Simulation summary

PBE+D4+U gives B3 zinc oxide an electron effective mass of 0.20 m_e. Experiment gives ZnO (wurtzite, P63mc) an electron mass of 0.28 m_e (isotropic).
DFT-PBE predicts that ilmenite cadmium titanate (#148) has an electron effective mass of 2.20 m_e.
mBJ gives W2GaCuO8 (#3) (remark: doubtful) an electron effective mass of 2.26 m_e.
DFT-PBE gives YLaBr3Cl3 (#174) (remark: doubtful) an electron effective mass of 3.56 m_e.
DFT-PBEsol gives ordered YIn0.5Ga0.5O3 (#146) an electron effective mass of 0.34 m_e.
DFT-PBE predicts that GeSi6C7 (#160) (+0.5% uniaxial deformation along [11-20]) (remark: doubtful) has an electron effective mass of 0.42 m_e.
DFT-PBEsol gives Zr2PbBaO6 (#25) (at 2.5 GPa) an electron effective mass of 0.65 m_e.
DFT (LDA) gives Pb2HfTiO6 (Fm-3m) (+2% biaxial strain in the (001) plane) (remark: doubtful) an electron effective mass of 0.25 m_e.
GLLB-SC predicts that cubic BaTiO3 (Pm-3m) has an electron effective mass of 0.76 m_e. Measurements on BaTiO3 (phase not stated) find an electron mass of 10 m_e (smallest effective mass, slightly oxygen-deficient).
DFT-r2SCAN gives AlSc2Y3N6 (#8) an electron effective mass of 0.25 m_e.
DFT-PBEsol gives scheelite-type hafnium germanate (strained +4.5% in shear between [100] and [001]) (remark: doubtful: the result may have an error that comes from the set-up or the analysis) an electron effective mass of 0.74 m_e.
DFT-PBEsol gives PbSi2N4 (#6) an electron effective mass of 0.33 m_e.
r2SCAN+rVV10 predicts that InB2N2P (#38) (remark: doubtful) has an electron effective mass of 0.44 m_e.
r2SCAN+D3(BJ) predicts that AuGaF4 (Cmmm) has an electron effective mass of 0.63 m_e.
DFT-PBEsol gives Cd3Zn5S8 (P3m1) an electron effective mass of 0.15 m_e.
DFT-PBEsol gives ordered Zr0.5Ti0.5O2 (#30) an electron effective mass of 2.59 m_e.
mBJ gives ordered Mg0.2Zn0.8S (#160) (at 16 GPa) an electron effective mass of 0.45 m_e.
DFT-PBE predicts that M'-yttrium tantalate (biaxially strained by +1% in the (100) plane) (remark: doubtful: the differences between the cells may be largely numerical noise or rounding) has an electron effective mass of 1.71 m_e.
GLLB-SC predicts that ordered Hf0.5Zr0.5O2 (#115) (strained +2.25% in shear between [110] and [001]) has an electron effective mass of 1.15 m_e.
PBEsol+D3(BJ) predicts that monoclinic indium monoselenide (remark: doubtful) has an electron effective mass of 0.20 m_e. In the lab, InSe (phase not stated) shows an electron mass of 0.143 m_e.
LAK predicts that Cd4Zn2SSe5 (P3m1) (-0.5% biaxial strain in the (0001) plane) has an electron effective mass of 0.14 m_e.
DFT-r2SCAN predicts that Y3Si6N11 (#100) (biaxially strained by +3% in the (001) plane) has an electron effective mass of 1.27 m_e.
DFT-PBEsol gives a sheet of Ge2PBr an electron effective mass of 0.18 m_e.
DFT (LDA) gives Zr3HfO8 (P4/mmm) (at 4.5 GPa) an electron effective mass of 0.76 m_e.
DFT-PBEsol predicts that Sc2AlN3 (P-3m1) (remark: doubtful: the gap is so narrow that the bands may be inverted) has an electron effective mass of 0.29 m_e.
RPBE predicts that CaSO4 (calcium sulfate) (#216) (-1% uniaxial deformation along [111]) has an electron effective mass of 0.71 m_e.
DFT-PBEsol gives ordered Hg0.5Zn0.5S (#186) an electron effective mass of 0.06 m_e.
PBE+D3(BJ) gives 2H-WSSe (#186) an electron effective mass of 0.47 m_e.
GFN1-xTB (tight binding) predicts that HfSi4C5 (#156) (remark: doubtful) has an electron effective mass of 6.33 m_e.
WC gives GaNaK2As2 (#72) an electron effective mass of 0.12 m_e.
PBE+D3(BJ) predicts that ordered In0.75Ga0.25Se0.5S0.5 (#160) (biaxially strained by +2% in the (0001) plane) has an electron effective mass of 0.18 m_e.
DFT-PBE predicts that HgCd2S3 (#156) (biaxially strained by -1% in the (0001) plane) has an electron effective mass of 0.06 m_e.